Computed values

- Ru(Me-amd)2(CO)2 adsorbed on Ru(10-15) precovered with 5.9 CO per nm², 1.69 nm² cell, Me-amd: N,N'-dimethylacetamidinate: RPBE//rev-vdW-DF2 (remark: the same calculation in rev-vdW-DF2 missed its lab check on clean surfaces) adsorbate binding energy (negative = attractive) 0.66 eV
- α-cristobalite SiO₂(101) (4.9 single silanols per nm²) with adsorbed COS, molecularly adsorbed at 0.61 per nm²: ωB97M-V//r²SCAN+rVV10 (remark: the same calculation in r2SCAN+rVV10 missed its lab check) electronic adsorption energy ΔE_ads, exothermic negative -0.32 eV
- BMe3 adsorbed on Si(100)-(2×1), with one H on each dimer atom, molecularly adsorbed at 0.85 per nm²: r²SCAN+rVV10 (remark: not checked against measurements) electronic adsorption energy ΔE_ads, exothermic negative -0.28 eV
- atomic H adsorbed on chlorinated α-Al2O3(0001), with 5.1 terminal Cl and 5.1 bridging OH per nm², coverage 0.73 per nm²: HSE06-D3//r²SCAN+rVV10 (remark: not checked against measurements) electronic adsorption energy ΔE_ads, exothermic negative -0.07 eV, adsorption energy referenced to half a gas-phase H₂ molecule 2.19 eV
- PhSH adsorbed on hydroxylated monoclinic HfO2(-111), with 2.3 terminal OH and 2.3 bridging OH per nm², molecularly adsorbed at 0.76 per nm²: ωB97M-V//r²SCAN+rVV10 (remark: not checked against measurements) electronic adsorption energy ΔE_ads, exothermic negative -1.37 eV
- EtSH adsorbed on bare monoclinic ZrO2(-111), molecularly adsorbed at 0.75 per nm²: ωB97M-V//r²SCAN+rVV10 (remark: not checked against measurements) electronic adsorption energy ΔE_ads, exothermic negative -1.08 eV
- SiH2(NHtBu)2 adsorbed on bare W(110), coverage 0.67 per nm², intact: r²SCAN+rVV10 (remark: this method missed its lab check) electronic adsorption energy ΔE_ads, exothermic negative -4.04 eV
- EtNH2 adsorbed on bare NiAl(110), molecularly adsorbed at 1.08 per nm²: vdW-DF2 (remark: the same calculation in r2SCAN+rVV10 missed its lab check) electronic adsorption energy ΔE_ads, exothermic negative -0.84 eV